First-principles data

DFT-r2SCAN predicts that the Li-Ir-Al compound LiIrAl₂ (Fm3̄m) has a bulk modulus of 148 GPa.

DFT-HSE06 gives calcium manganese oxide (CaMnO₂) (Fd3̄m) a theoretical least direct gap of 4.26 eV.